With r²SCAN on HSE06 geometries, we obtain for rhenium at a substitutional site in cubic diamond (C) (charge 0, spin 1/2, about D2d symmetry, nucleus: C with 4 C at 1.51 to 1.56 Å, 2.6 Å from the atom with the most spin, mean of 8 alike) an atomic spin population (Voronoi partitioning) of 0.009 electrons.
Calculations on an unsupported 8-cation-layer (011) slab cleaved from ferroelectric o-Hf0.5Zr0.5O2 (Pca21) (4 H2O adsorbed per side and 1 H⁺ moved to the negative side from the positive side for every 37 Å², alternately stacked Hf and Zr planes, polar direction parallel to c) with r²SCAN on r²SCAN+rVV10 geometries (remark: not checked against measurements; some molecules are loosely bound and turn easily; sensitive to the arrangement of H) yield a vacuum level of the positively polarized surface relative to the negatively polarized surface of 0.18 eV.
With r2SCAN, we obtain for an interstitial O defect in the near-interface region of a SiO2/4H-SiC(11-20) stack (7.4 Å into the 4H-SiC from interface 2, bonded to 1 C + 2 Si at charge +2, bonded to 4 Si at charge -2, Fermi level at the VBM of 4H-SiC, against O2 molecules) (remark: one site in one model; a lower electronic state wasn't relaxed; not checked against measurements) a formation energy of the +2 charge state of 1.44 eV.
With r2SCAN, we obtain for a Zn atom (neighbours O at 1.90, 2.00 and 2.04 Å; H at 1.66 Å; nearest metal Ga at 2.80 Å; 1.66 Å from the defect) at an O vacancy with one H 3.5 Å away (charge -1; as H on metal; the missing O was bonded to 1 In and 3 Zn; the metals nearest to the vacant site are In at 1.6 Å, In at 1.8 Å, Zn at 2.0 Å, Zn at 3.6 Å and In at 3.9 Å) in amorphous InGaZnO4 generated with a cooling rate of 270 K/ps (remark: such values missed their lab check; a learned potential made the glass; metals trap two of the electrons, and in HSE06 such forms are almost never as stable as charge +1; includes a lasting rearrangement of the glass) a ⁶⁷Zn quadrupolar coupling constant C_Q of -21.2 MHz and a η (EFG) of 0.40.
Calculations on CH3C adsorbed on the Al/Cu-terminated (101) surface of θ-CuAl2 with RPBE//rev-vdW-DF2 (remark: the same calculation in rev-vdW-DF2 missed its lab check) yield a formation energy relative to CH4(g) and H2(g) of 3.00 eV.
Calculations on N in a subsurface interstice of the Mo/Si-terminated tetragonal MoSi2(110) slab (areal nitrogen concentration 1.9 nm⁻², lowest-energy configuration with the atom 2.15–4.3 Å below the surface) with rev-vdW-DF2 yield a signed vertical distance of N above the clean slab's top atoms of -2.75 Å, a d_min(N–Si) of 1.78 Å, a d_min(N–Mo) of 1.97 Å and a q_Bader(N) of -1.91 e.
Calculations on a nitrogen–oxygen defect pair (N_C–O_C) in 4H-SiC (h and k C sites, moment 1 μB for q = 0 and 0 μB for q = -1, metastable structure for q = 0) with r²SCAN + one-dimensional multiphonon theory with HSE06 coupling (remark: one charge is never the lowest (negative U); it has rearranged away from the named sites; one vibration describes it poorly; such values missed their lab check badly, and real capture can be far faster) yield a σn(T = 300 K) for direct multiphonon capture of an electron at a defect of charge 0 of 1.3e-17 cm².
Calculations on the band of the Ge-S stretch of SH bonded to Ge (2 modes per cell) at the reacting site before the step S-H* + HfCl4 → S-HfCl3* + HCl on Ge(100)-(2×1) with coadsorbed SH and H (one pair per dimer, all SH along one edge of the dimer row) (1.3 nm² per periodic cell) with rev-vdW-DF2 yield an average length of the stretching bonds of 2.273 Å.
Calculations on Zr(CH3)Br3* → ZrBr3* + CH3* on aluminum-terminated D0₂₃-phase ZrAl3(110) with RPBE//rev-vdW-DF2 (remark: the saddle has no imaginary mode on a rigid slab) yield an energy barrier for the surface reaction from the adsorbed initial state of 0.49 eV.
With r2SCAN, we obtain for a Ga atom (bonded to 5 O; 2.42 Å from the defect) at an O vacancy (charge +2; the missing O was bonded to 3 Ga; nearest metals Ga at 1.8 Å, Ga at 2.1 Å, Ga at 2.4 Å, Ga at 2.8 Å and Ga at 3.3 Å) in Ga2O3 in the amorphous phase (remark: not checked against measurements; a learned potential made the glass; the structure isn't a minimum in HSE06; includes a lasting rearrangement of the glass; without the cell's charged background, about 0.2 eV higher per unit of positive charge; with the core hole its sign may differ) an initial-state Ga 1s binding energy relative to the average for gallium in the defect-free film of 0.24 eV and an initial-state ΔBE(Ga 1s) vs. the same atom without the defect of 0.03 eV.
With r2SCAN, we obtain for Sn in solid solution in hexagonal tantalum nitride TaN in No. 189 (chemical potentials bounded by the elemental phases or spontaneous vacancy formation, competing compounds not considered) (remark: not checked against measurements; may not be converged with the cell's size; this route is in doubt) a Ta-rich equilibrium activation enthalpy of interstitial diffusion, with its most stable site as the zero of energy of 10.95 eV and a N-rich equilibrium activation enthalpy of interstitial diffusion, with its most stable site as the zero of energy of 13.65 eV.
Calculations on gaseous Ga(EtCp)Me (name: (ethylcyclopentadienyl)(methyl)gallium) with G0W0@ωB97X-D3(BJ)//ωB97X-D3(BJ) (remark: not checked against measurements) yield a BE of occupied level 19 (levels counted from the highest, degeneracies grouped) of 21.6 eV, a BE of occupied level 20 (levels counted from the highest, degeneracies grouped) of 22.0 eV, a BE of occupied level 21 (levels counted from the highest, degeneracies grouped) of 22.2 eV, a BE of occupied level 22 (levels counted from the highest, degeneracies grouped) of 24.9 eV, a BE of occupied level 23 (levels counted from the highest, degeneracies grouped) of 25.1 eV and a BE of occupied level 24 (levels counted from the highest, degeneracies grouped) of 25.1 eV.
With r2SCAN, we obtain for interstitial O near the interface of amorphous HfO2 on amorphous InGaZnO4 (0.7 Å into the amorphous InGaZnO4 from interface 2, bonded to 1 Hf + 1 In + 1 O at charge +1, bonded to 2 Hf + 1 In at charge -2) (remark: one site in one model; the glass itself may hold the carrier; the same calculation in HSE06 missed its lab check) an ε(+1/0) − E_VBM, a-InGaZnO4 of 0.72 eV.
With LAK on r²SCAN geometries, we obtain for a Zn atom (bonded to 4 O; 3.51 Å from the defect) at interstitial H (charge +1; as a hydroxyl; nearest metals Zn at 2.4 Å, Zn at 2.4 Å, Zn at 2.5 Å, Zn at 2.6 Å and Zn at 2.8 Å) in amorphous Ga-Zn-O with Ga:Zn = 1:5 (remark: such values missed their lab check; a learned potential made the glass; includes a lasting rearrangement of the glass) a ⁶⁷Zn quadrupolar coupling constant C_Q of -22.8 MHz.
With PBEsol on HSE06 geometries, we obtain for a nickel-on-titanium substitution in rutile TiO2 (charge -2, spin 1, about D2h symmetry, nucleus: Ni with 6 O at 2.04 to 2.05 Å, part of the defect and with the most spin) (remark: not checked against measurements) an eQV_zz/h for ⁶¹Ni of 6.30 MHz.
Calculations on the N(CH3)2 adsorbate on the aluminum-terminated (110) face of Al3Ta already covered by 17.2 additional aluminum atoms per square nanometer (slab cell with a surface area of 1.4 nm²) with rev-vdW-DF2 yield a net QTAIM charge on the adsorbate of -0.93 e, an adsorption-induced work function change of -0.43 eV and a maximum harmonic vibrational wavenumber of the adsorbate of 2992 cm-1.
Calculations on the aqueous cleavage of the Ta-N bond of TaO(OH)2-NHTaO(OH)2 (a cluster model of the oxidised surface of a nitride of Ta) by HF2⁻ (3 further explicit waters, etchant at 1 mol/L, a path on which the metal first binds the new group) with r²SCAN-D4/SMD//B3LYP-D4 (remark: this method missed its lab check; includes the metal's uptake of water; the metal may hold too few waters; forms with a further bridge, which can be much lower, were left out) yield a relative Gibbs energy of the post-reaction complex (25 °C, separated reactants as zero) of -242.4 kJ/mol.
With transition-state theory on r²SCAN+rVV10, we obtain for a single Cr adatom on the Ta(100) surface (remark: this method missed its lab check on barriers; functionals disagree on its spin) a single-path hopping rate in the most favourable direction at 25 °C of 3.2e-05 s⁻¹, a single-path hopping rate in the most favourable direction at 100 °C of 0.083 s⁻¹, a single-path hopping rate in the most favourable direction at 250 °C of 650 s⁻¹ and a single-path hopping rate in the most favourable direction at 400 °C of 93000 s⁻¹.
With PBEsol, we obtain for cubic strontium fluoride SrF2 in No. 225 (fluorite lattice, pulled along [110], free to deform laterally and in shear) a tensile stress (true) at 1% extension of 0.85 GPa, a tensile stress (true) at 2.5% extension of 2.09 GPa, a tensile stress (true) at 5% extension of 4.02 GPa, a tensile stress (true) at 7.5% extension of 5.74 GPa, a tensile stress (true) at 10% extension of 7.21 GPa and a tensile stress (true) at 12.5% extension of 8.41 GPa.
Calculations on an O atom (bonded to 4 Zn; 3.40 Å from the defect) at interstitial H (charge +1; as a hydroxyl; nearest metals Zn at 2.5 Å, Zn at 2.5 Å, Zn at 2.6 Å, Ga at 3.1 Å and In at 3.6 Å) in amorphous InGaZnO_x (In/Ga/Zn molar ratio 1/3/6) with HSE06 on r²SCAN geometries (remark: such values missed their lab check; a learned potential made the glass; includes a lasting rearrangement of the glass) yield a ¹⁷O quadrupole coupling C_Q (eQV_zz/h) of 1.96 MHz.
Calculations on the second intermediate in the aqueous cleavage of the Ge-O bond of Ge(OH)F2-OSiH3 (a cluster model of SiGe's oxide) by OH⁻ (3 further explicit waters, etchant at 1 mol/L, associative path; at this point: adduct) with ωB97M-V/SMD//B3LYP-D4 yield a Wiberg bond index of the Ge–O bond to the leaving group of 0.70, an intrinsic atomic orbital partial charge on the central germanium atom of 1.80 e and a partial charge on the leaving oxygen from intrinsic atomic orbital analysis of -0.98 e.
With RPBE//rev-vdW-DF2, we obtain for HCO on Mo(321) with 3.0 preadsorbed (CH3)3CN per nm² (slab cell with a surface area of 1.67 nm²) (remark: the same calculation in rev-vdW-DF2 missed its lab check on clean surfaces; the layer has a lower arrangement that the search missed; the search may have missed a lower arrangement of the layer) a formation energy E_f with respect to gaseous CH4, H2O and H2 of 1.21 eV.
Calculations on an In atom (neighbours O at 2.06, 2.10, 2.15, 2.17 and 2.18 Å; nearest metal In at 2.93 Å; 2.42 Å from the defect) at an O vacancy (charge +2; the missing O was bonded to 4 In; nearest metals In at 2.4 Å, In at 2.4 Å, In at 2.4 Å, In at 2.5 Å and In at 3.1 Å) in In2O3 in the amorphous phase with HSE06 ΔSCF on r²SCAN geometries (remark: not checked against measurements; a learned potential made the glass; without the cell's charged background, about 0.2 eV higher per unit of positive charge) yield an In 3d chemical shift in binding energy, referenced to the average of all In sites in the defect-free film of 0.07 eV.
Calculations on Re in solid solution in cubic tungsten nitride WN in No. 221 (chemical potentials bounded by the elemental phases or spontaneous vacancy formation, competing compounds not considered) with optB86b-vdW on r²SCAN geometries (remark: not checked against measurements) yield a W-rich equilibrium activation enthalpy of interstitial diffusion, with its most stable site as the zero of energy of 5.68 eV and a N-rich equilibrium activation enthalpy of interstitial diffusion, with its most stable site as the zero of energy of 6.76 eV.
With r2SCAN, we obtain for an O atom (bonded to 4 Zn; 3.33 Å from the defect) at an O vacancy (charge 0; the missing O was bonded to 4 Zn; nearest metals Zn at 1.6 Å, Zn at 1.7 Å, Zn at 1.8 Å, Zn at 1.8 Å and Ga at 3.5 Å) in amorphous InGaZnO_x (In/Ga/Zn molar ratio 1/1/4) (remark: such values missed their lab check; a learned potential made the glass) a ¹⁷O quadrupole coupling C_Q (eQV_zz/h) of 1.78 MHz and a η (EFG) of 0.65.
Calculations on the gas-phase dissociative electron attachment e⁻ + Sn(NMe2)2 → Sn(NMe2)⁻ + NMe2 with CCSD(T)//ωB97X-D3(BJ) (remark: not checked against measurements) yield a thermochemical threshold at 0 K of 1.96 eV.
With RPBE//r²SCAN+rVV10, we obtain for the etch reaction MnCl2(s) + 2 HI(g) → MnI2(g) + 2 HCl(g) of MnCl2(s) in R-3m (remark: only r2SCAN+rVV10 has a lab check's verdict) an overall energy of reaction per atom etched of 0.63 eV.
With r2SCAN, we obtain for Na in solid solution in cubic Au in No. 225 (remark: this method missed its lab check on differences between solutes) an equilibrium Ea for diffusion via vacancies, from the ground-state site of 0.88 eV.
With r²SCAN+rVV10 on rev-vdW-DF2 geometries, we obtain for an ordered monolayer of the carboxylic acid C13H23F3O2 (R-COOH → RCOO* + H*, R = 12,12,12-trifluorododecyl, H* on a surface anion) on bare GaN(10-10) surface (coverage 3.04 molecules nm⁻², 1 per surface cell) (remark: this kind of calculation missed its lab check; such changes were mostly too negative) a work function change upon coating (vacuum level shift, no band bending) of -0.76 eV.
Calculations on a shorted capacitor of wurtzite Al0.67Sc0.33N (0001) between Ru(0001) electrodes (8 cation planes thick, ordered alloy with zigzag chains of the rarer cation, hcp Ru strained to fit the film, abrupt single-domain model, with 1/3 N added for each outermost cation at its top interface) with RPBE on r²SCAN+rVV10 geometries (remark: not checked against measurements) yield a change in mean electron barrier of both interfaces on polarization reversal (Pup − P_down) of -0.18 eV and a [E(P↑) − E(P↓)]/A of -1.15 J/m2.
Calculations on the phosphorus self-interstitial in indium phosphide InP (net spin moment: 0 μB for charge +3, 1 μB for charge +2) with r²SCAN + one-dimensional multiphonon theory with HSE06 coupling (remark: one charge is never the lowest (negative U); one vibration describes it poorly; such values missed their lab check badly, and real capture can be far faster) yield a σp(T = 300 K) for direct multiphonon capture of a hole at a defect of charge +2 of 9.5e-20 cm².
With r2SCAN, we obtain for tin diffusion by exchange with a vacancy in cubic ruthenium silicide RuSi in No. 221 (replacing silicon, with a silicon-site vacancy as its partner) a Bader atomic charge of tin in the transition-state configuration of 0.85 e, a magnetic moment of Sn at the transition state of 0 Bohr magnetons, a defect relaxation volume in the saddle-point configuration of 9.3 Å³ and a minimum Sn-Ru distance at the transition state of 2.39 Å.